formula & space group & system & functional & result \\
\hline
Fr3AuSi4 & Pmmn & 197Au Mössbauer spectrum & DFT (r2SCAN) & ΔE_Q(Au) -5.26 mm/s; principal component of the electric field gradient at the gold site -49.6 ×10²¹ V/m²; (V_xx − V_yy)/V_zz at the Au site 0.09 \\
CsMgNpTe3 & Cmcm & - & r2SCAN+rVV10 shifted to the HSE06 gap & α at 589 nm (direct transitions only) 7.1 per μm \\